Within a mean-field microkinetic model on optB88-vdW//rev-vdW-DF2 (worse than guessing on published processes), thermal ALD of ZrAl3 on Al-terminated D023-ZrAl3(110) from Zr(N(CH3)2)4, then Al(CH3CH(CH2)CH3)3 (doses: 10 Pa for 2 s then 100 Pa for 10 s, with 5 s purges) (remark: this model missed its lab check; growth from the precursor alone may be false; the model has no sink for the precursor's carbon, so any that stays limits growth; saturation is unsure, as dense layers rebuild the surface; the cycles deposit an excess of the co-reactant's metal, off the film's composition, with solid AlN favoured; the co-reactant alone keeps depositing its own metal) is found to have a net Al gain per ALD cycle at a substrate temperature of 200 °C of 7100 atoms/nm² and a net Zr gain per ALD cycle at a substrate temperature of 200 °C of 1.2 atoms/nm².
thermal ALD of RuAl on Al-terminated RuAl(100) from Ru(dmbd)(CO)3, then AlCl3, then H2 (doses: 10 Pa for 2 s then 100 Pa for 10 s then 100 Pa for 10 s, with 5 s purges, dmbd: 2,3-dimethylbutadiene) was studied in a mean-field microkinetic model on r²SCAN+rVV10//rev-vdW-DF2 (worse than guessing on published processes) (remark: this model missed its lab check; growth from the precursor alone may be false; the model has no sink for the precursor's carbon, so any that stays limits growth; no growth of RuAl, with solid Al2O3 favoured; that may be false, as this functional puts deposition too far uphill), where its net Al gain per ALD cycle at a substrate temperature of 300 °C equals 0.00 atoms/nm² and its net Ru gain per ALD cycle at a substrate temperature of 300 °C equals 0.00 atoms/nm².
Within a mean-field microkinetic model on r²SCAN+rVV10//rev-vdW-DF2 (worse than guessing on published processes), thermal ALD of Ni2Al3 on Al-terminated Ni2Al3(10-11) from NiCp(NO), then AlI3, then H2 (doses: 10 Pa for 2 s then 100 Pa for 10 s then 100 Pa for 10 s, with 5 s purges) (remark: this model missed its lab check; growth from the precursor alone may be false; the model has no sink for the precursor's carbon, so any that stays limits growth; saturation is unsure, as dense layers rebuild the surface; no growth of Ni2Al3, with solid AlN favoured; that may be false, as this functional puts deposition too far uphill; not yet steady) is found to have a net Al gain per ALD cycle at a substrate temperature of 400 °C of -0.015 atoms/nm² and a net Ni gain per ALD cycle at a substrate temperature of 400 °C of -0.0093 atoms/nm².
thermal ALD of NiAl on Al-terminated NiAl(100) from Ni(CH2CHCH2)2, then AlH(CH3)2 (doses: 10 Pa for 2 s then 100 Pa for 10 s, with 5 s purges) was studied in a mean-field microkinetic model on rev-vdW-DF2 (worse than guessing on published processes) (remark: this model missed its lab check; growth from the precursor alone may be false; the model has no sink for the precursor's carbon, so any that stays limits growth; saturation is unsure, as dense layers rebuild the surface; by-products leave only because the model's crowding weakens their binding; the cycles deposit an excess of the co-reactant's metal, with solid C favoured; the co-reactant alone keeps depositing its own metal), where its net Al gain per ALD cycle at a substrate temperature of 300 °C equals 110000 atoms/nm², its net Ni gain per ALD cycle at a substrate temperature of 300 °C equals 0.015 atoms/nm², its net Al gain per ALD cycle at a substrate temperature of 400 °C equals 1e+06 atoms/nm² and its net Ni gain per ALD cycle at a substrate temperature of 400 °C equals 0.012 atoms/nm².